Simulation summary

r2SCAN gives a Ga atom (neighbours O at 1.89, 1.90, 1.93 and 1.94 Å; H at 1.76 Å; nearest metal Zn at 2.81 Å; 1.76 Å from the defect) at interstitial H (charge -1; as H on metal; nearest metals Ga at 1.8 Å, In at 2.0 Å, Ga at 2.9 Å, In at 2.9 Å and In at 3.0 Å) in amorphous InGaZnO₄ (a-InGaZnO₄) (remark: not checked against measurements; a learned potential made the glass; usually not the lowest form at this charge; without the cell's charged background, about 0.2 eV higher per unit of positive charge; with the core hole its sign may differ) an initial-state Ga 1s binding-energy shift (relative to its element's mean in the defect-free film) of 0.17 eV and an initial-state Ga 1s binding-energy shift (relative to the same atom without the defect) of -0.12 eV.
r2SCAN predicts that a Ga atom (with a share of the trapped electrons; neighbours O at 1.89, 1.93, 2.01 and 2.31 Å; nearest metal Zn at 2.73 Å; 1.78 Å from the defect) at an O vacancy (charge 0; the missing O was bonded to 1 In, 1 Ga and 2 Zn; nearest metals In at 1.5 Å, Ga at 1.8 Å, Zn at 1.8 Å, Zn at 2.8 Å and Ga at 3.7 Å) in amorphous In-Ga-Zn oxide (In:Ga:Zn = 2:1:1) (remark: not checked against measurements; a learned potential made the glass; with the core hole its sign may differ) has an initial-state Ga 1s binding-energy shift (relative to its element's mean in the defect-free film) of 0.54 eV and an initial-state Ga 1s binding-energy shift (relative to the same atom without the defect) of 0.21 eV.
r2SCAN gives a Ga atom (bonded to 4 O; 3.92 Å from the defect) at an O vacancy holding one H (charge +1; as H on metal; the missing O was bonded to 4 Ga; nearest metals Ga at 1.8 Å, Ga at 2.1 Å, Ga at 2.2 Å, Ga at 2.3 Å and Ga at 3.4 Å) in amorphous Ga₂O₃ (a-Ga₂O₃) (remark: not checked against measurements; a learned potential made the glass; without the cell's charged background, about 0.2 eV higher per unit of positive charge; with the core hole its sign may differ) an initial-state Ga 1s binding-energy shift (relative to its element's mean in the defect-free film) of -0.29 eV and an initial-state Ga 1s binding-energy shift (relative to the same atom without the defect) of 0.15 eV.
r2SCAN predicts that a Ga atom (bonded to 4 O; 3.79 Å from the defect) at an O vacancy holding one H (charge +1; as H on metal; the missing O was bonded to 3 In and 1 Ga; nearest metals In at 2.1 Å, In at 2.4 Å, In at 2.5 Å, Ga at 3.2 Å and Ga at 3.4 Å) in a-In-Ga-O (cation ratio In:Ga = 3:1) (remark: not checked against measurements; a learned potential made the glass; includes a lasting rearrangement of the glass; without the cell's charged background, about 0.2 eV higher per unit of positive charge; with the core hole its sign may differ) has an initial-state Ga 1s binding-energy shift (relative to its element's mean in the defect-free film) of -0.39 eV and an initial-state Ga 1s binding-energy shift (relative to the same atom without the defect) of -0.18 eV.
r2SCAN predicts that a Ga atom (bonded to 4 O; 3.99 Å from the defect) at interstitial H (charge +1; as a hydroxyl; nearest metals Zn at 2.3 Å, Zn at 2.4 Å, Zn at 2.5 Å, Zn at 2.8 Å and Zn at 3.2 Å) in amorphous Ga-Zn oxide (Ga:Zn = 1:1) (remark: not checked against measurements; a learned potential made the glass; without the cell's charged background, about 0.2 eV higher per unit of positive charge; with the core hole its sign may differ) has an initial-state Ga 1s binding-energy shift (relative to its element's mean in the defect-free film) of -0.19 eV and an initial-state Ga 1s binding-energy shift (relative to the same atom without the defect) of 0.12 eV.
r2SCAN gives a Ga atom (neighbours O at 1.82, 1.87 and 1.88 Å; H at 1.56 Å; nearest metal Zn at 2.91 Å; 1.56 Å from the defect) at interstitial H (charge -1; as H on metal; nearest metals Ga at 1.6 Å, Zn at 2.1 Å, In at 3.1 Å, Zn at 3.2 Å and In at 3.3 Å) in amorphous 3:1:2 indium-gallium-zinc oxide (remark: not checked against measurements; a learned potential made the glass; usually not the lowest form at this charge; includes a lasting rearrangement of the glass; without the cell's charged background, about 0.2 eV higher per unit of positive charge; with the core hole its sign may differ) an initial-state Ga 1s binding-energy shift (relative to its element's mean in the defect-free film) of 0.01 eV and an initial-state Ga 1s binding-energy shift (relative to the same atom without the defect) of -0.20 eV.
r2SCAN gives a Ga atom (bonded to 4 O; 3.06 Å from the defect) at an O vacancy holding two H (charge 0; as two H on metals; the missing O was bonded to 2 In and 1 Ga; nearest metals In at 1.8 Å, Ga at 1.8 Å, In at 2.3 Å, Ga at 3.1 Å and Ga at 3.2 Å) in amorphous 1:3:2 indium-gallium-zinc oxide (remark: not checked against measurements; a learned potential made the glass; with the core hole its sign may differ) an initial-state Ga 1s binding-energy shift (relative to its element's mean in the defect-free film) of 0.05 eV and an initial-state Ga 1s binding-energy shift (relative to the same atom without the defect) of -0.04 eV.